{"compound": "C14H4F6N4", "space_group": "P-1", "method": "PET-MAD-S 1.6+D3(BJ) (machine-learned potential)", "arithmetic mean of the Voigt and Reuss shear moduli [GPa]": 4.07, "polycrystalline Young's modulus (Hill) [GPa]": 10.78, "Poisson's ratio (Hill)": 0.326}
{"compound": "MoVP2", "space_group": "P-3m1", "method": "PET-MAD-S 1.6 (machine-learned potential)", "arithmetic mean of the Voigt and Reuss shear moduli [GPa]": 144.8, "polycrystalline Young's modulus (Hill) [GPa]": 345.4, "highest phonon frequency at q = 0 for the cell used in the calculation [cm-1]": 444.0, "ΔE relative to the P63/mmc configuration [meV per atom]": 26.94, "Poisson's ratio (Hill)": 0.193, "isotropic aggregate VP [km s⁻¹]": 7.789}
{"compound": "TiSiO4", "space_group": "I-4m2", "method": "MACE-MPA-0 (machine-learned potential)", "arithmetic mean of the Voigt and Reuss shear moduli [GPa]": 87.88, "polycrystalline Young's modulus (Hill) [GPa]": 231.0, "C11 [GPa]": 315.6, "C12 [GPa]": 147.2, "C13 [GPa]": 160.2, "C33 [GPa]": 297.7}
{"compound": "Al3Co2", "space_group": "P-3m1", "method": "SevenNet-0 (machine-learned potential)", "arithmetic mean of the Voigt and Reuss shear moduli [GPa]": 53.53, "polycrystalline Young's modulus (Hill) [GPa]": 141.3, "C11 [GPa]": 190.1, "C12 [GPa]": 100.5, "C13 [GPa]": 82.48, "C33 [GPa]": 272.9}
{"compound": "ZnBe2CdS4", "space_group": "P3m1", "method": "SevenNet-l3i5 (machine-learned potential)", "arithmetic mean of the Voigt and Reuss shear moduli [GPa]": 29.99, "polycrystalline Young's modulus (Hill) [GPa]": 79.39, "C11 [GPa]": 106.7, "C12 [GPa]": 50.44, "C13 [GPa]": 50.53, "C33 [GPa]": 171.9}
{"compound": "MnTi4Se8", "space_group": "C2/m", "method": "PET-OMat-S (machine-learned potential)", "arithmetic mean of the Voigt and Reuss shear moduli [GPa]": 27.97, "polycrystalline Young's modulus (Hill) [GPa]": 67.54, "Poisson's ratio (Hill)": 0.208, "isotropic aggregate VP [km s⁻¹]": 3.783, "speed of sound (shear waves, polycrystal) [km s⁻¹]": 2.298, "θD from elastic constants [K]": 273.2}
{"compound": "AlAg6Ni", "space_group": "P4/mmm", "method": "EAM (force field)", "arithmetic mean of the Voigt and Reuss shear moduli [GPa]": 35.56, "polycrystalline Young's modulus (Hill) [GPa]": 96.12, "C11 [GPa]": 134.5, "C12 [GPa]": 95.14, "C13 [GPa]": 93.90, "C33 [GPa]": 135.8}
{"compound": "GaRhRuMn", "space_group": "R3m", "method": "SevenNet-l3i5 (machine-learned potential)", "arithmetic mean of the Voigt and Reuss shear moduli [GPa]": 26.77, "polycrystalline Young's modulus (Hill) [GPa]": 77.26, "C11 [GPa]": 259.9, "C12 [GPa]": 208.1, "C13 [GPa]": 204.2, "C33 [GPa]": 281.3}
{"compound": "Pt6CoFe5", "space_group": "Immm", "method": "EAM (force field)", "arithmetic mean of the Voigt and Reuss shear moduli [GPa]": 58.69, "polycrystalline Young's modulus (Hill) [GPa]": 161.5, "Poisson's ratio (Hill)": 0.376, "isotropic aggregate VP [km s⁻¹]": 4.260, "speed of sound (shear waves, polycrystal) [km s⁻¹]": 1.900, "θD from elastic constants [K]": 272.6}
{"compound": "rock-salt GaN", "space_group": "Fm-3m", "experiment": "GaN (P63mc): Young's modulus = 295 GPa (nanoindentation); GaN (hexagonal, P63mc): shear modulus = 121 GPa (Voigt average of measured single-crystal stiffnesses)", "method": "GGA-PBEsol", "arithmetic mean of the Voigt and Reuss shear moduli [GPa]": 155.4, "polycrystalline Young's modulus (Hill) [GPa]": 381.2, "C11 [GPa]": 359.0, "C12 [GPa]": 168.8, "C44 [GPa]": 216.1}
{"compound": "MnGe", "space_group": "Pm-3m", "system": "on the lattice of MnSi", "method": "PET-OMat-S (machine-learned potential)", "arithmetic mean of the Voigt and Reuss shear moduli [GPa]": 87.49, "polycrystalline Young's modulus (Hill) [GPa]": 237.8, "C11 [GPa]": 363.4, "C12 [GPa]": 240.2, "C44 [GPa]": 110.7, "Poisson's ratio (Hill)": 0.359}
{"compound": "Sr4AuCd3", "space_group": "Pmm2", "method": "SevenNet-0 (machine-learned potential)", "arithmetic mean of the Voigt and Reuss shear moduli [GPa]": 8.54, "polycrystalline Young's modulus (Hill) [GPa]": 22.98, "Poisson's ratio (Hill)": 0.346, "isotropic aggregate VP [km s⁻¹]": 2.609, "speed of sound (shear waves, polycrystal) [km s⁻¹]": 1.265, "θD from elastic constants [K]": 130.1}